Computed values

| formula | symmetry | case | theory | remark | result | experiment |
|---|---|---|---|---|---|---|
| orthorhombic CsErCdTe₃ | Cmcm | -0.75% uniaxial strain parallel to [001] | DFT (PBEsol) | - | maximum first-shell Cd–neighbour separation r_max 2.839 Å; strain averaged over the two transverse directions 0.176 % | - |
| monoclinic tin monosulfide | P2₁/m | ε_biax = -1.5% in the (010) plane | HSE06 hybrid DFT | - | calculated band gap 0.78 eV | unstrained SnS (Pnma): band gap 1.08 eV (300 K, optical absorption) |
| rhombohedral BaLi₄P₂ | R-3m | - | PET-OMat-S (machine-learned potential) | - | G_H 31.22 GPa; Young's modulus (Voigt–Reuss–Hill average) 73.84 GPa; stiffness matrix element C11 87.19 GPa; stiffness matrix element C12 17.64 GPa; stiffness matrix element C13 11.44 GPa; stiffness matrix element C33 93.48 GPa | - |
| rhombohedral In₂Ga₂AsSb₃ | R-3m | - | optPBE-vdW | doubtful | density of electronic states g(E) within roughly 0.2 eV on either side of the Fermi level 0.634 states/eV per atom | - |